Calculated properties

Formula	Space group	Functional	Result
MgBe₆C₂N₂	R-3m	AFQMC on the volume (with the RPA's size correction)	AFQMC equilibrium volume 7.19 Å³/atom; relative change in cell volume on going from DFT to auxiliary-field QMC 0.8 %; AFQMC bulk modulus 199 GPa
TaV₃Al₁₂	P4₂/mnm	DFT (r2SCAN)	atomic volume 14.8 Å³/atom